{"compound": "YBiHf2O8", "space_group": "P2", "system": "partner: Ag(001)", "method": "r²SCAN+rVV10", "r2SCAN+rVV10 work of adhesion W_ad with Ag(001) [J/m^2]": 1.86}
{"compound": "HP3-silicon disulfide", "system": "partner: Ag(001)", "method": "r²SCAN+rVV10", "r2SCAN+rVV10 work of adhesion W_ad with Ag(001) [J/m^2]": 0.63, "wetting ratio W_ad/2γ with Ag(001) (r²SCAN+rVV10)": 0.25, "r2SCAN+rVV10 interfacial energy with Ag(001) [J/m^2]": 1.49}